First-principles data

TaNbGaC (Pc), superlattice with a 2 + 2 repeat by DFT (r2SCAN) → density of states N(E) averaged over approximately EF ± 0.4 eV 0.325 states/eV per atom
TaMoIr4Co2 (C2), 2 + 2 superlattice by DFT (r2SCAN) → density of states N(E) averaged over approximately EF ± 0.4 eV 0.650 states/eV per atom
Ti2Si (I4/mcm) by DFT (r2SCAN) → density of states N(E) averaged over approximately EF ± 0.4 eV 0.562 states/eV per atom
MoB (I41/amd) by DFT-PBEsol → density of states N(E) averaged over approximately EF ± 0.4 eV 0.350 states/eV per atom
Ca2Ni3CuSi2 (P3m1) by DFT-PBEsol → density of states N(E) averaged over approximately EF ± 0.4 eV 0.504 states/eV per atom, Voigt–Reuss–Hill shear modulus 44.40 GPa, Young's modulus E in the Hill approximation 113.3 GPa, elastic stiffness constant C11 215.6 GPa, elastic stiffness constant C12 77.97 GPa, elastic stiffness constant C13 27.39 GPa
Pt2Pd2SiGe (P4mm), 1 + 1 superlattice by vdW-DF3-opt2 → density of states N(E) averaged over approximately EF ± 0.4 eV 0.208 states/eV per atom
ZnCoPd6 (P-6m2), superlattice with a 1 + 1 repeat by DFT-PBEsol → density of states N(E) averaged over approximately EF ± 0.4 eV 1.165 states/eV per atom, spin polarization near EF -37.83 %, maximum phonon frequency at Γ (simulation cell) 245.2 cm^-1, largest local magnetic moment (spin contribution) 2.055 μ_B
Ta2NiRh (Pmm2), superlattice with a 1 + 1 repeat by hybrid DFT (HSE06) → density of states N(E) averaged over approximately EF ± 0.4 eV 0.612 states/eV per atom
LaRh2Si2O (I4/mmm) by AM05 → density of states N(E) averaged over approximately EF ± 0.4 eV 0.417 states/eV per atom
CrMoGe2O4 (R-3m), 1 + 1 superlattice by DFT (r2SCAN) → density of states N(E) averaged over approximately EF ± 0.4 eV 0.244 states/eV per atom, spin polarization near EF 1.72 %, largest local magnetic moment (spin contribution) 2.846 μ_B
Ti2In2N (R-3m) by mBEEF → density of states N(E) averaged over approximately EF ± 0.4 eV 0.516 states/eV per atom
Mn (Im-3m) by BEEF-vdW → density of states N(E) averaged over approximately EF ± 0.4 eV 2.204 states/eV per atom
RhIn2 (P4/mmm) by vdW-DF3-opt2 → density of states N(E) averaged over approximately EF ± 0.4 eV 0.506 states/eV per atom
Hf3Nb3Si2 (R32), superlattice with a 1 + 1 repeat by MVS → density of states N(E) averaged over approximately EF ± 0.4 eV 1.070 states/eV per atom
InCrFBrCl (Pmm2), 2 + 2 superlattice by DFT-PBEsol → density of states N(E) averaged over approximately EF ± 0.4 eV 0.166 states/eV per atom, spin polarization near EF 98.01 %, largest local magnetic moment (spin contribution) 3.437 μ_B
Zr4Ni (I4/m) by DFT (r2SCAN) → density of states N(E) averaged over approximately EF ± 0.4 eV 1.234 states/eV per atom